First-principles data

Within PBEsol, the (001) surface of Mg2SiO4 in Fddd (13.5 Å film) is found to have a surface energy of 1.16 J/m2. Within HSE06, antimony incorporated on the sulfur sublattice (Sb_S) in MnS in Cmc2_1, No. 36 (1 in 16) (remark: doubtful: the moment doesn't fit the electron count, so bands are partly filled on this k-mesh) is found to have a calculated largest spacing between adjacent energy levels near the Fermi level of 0.973 eV, a calculated energy separation between the highest filled and lowest empty states of 0.000 eV, a M_tot per cell of 0.500 μ_B and a largest on-site spin moment of 4.303 μ_B.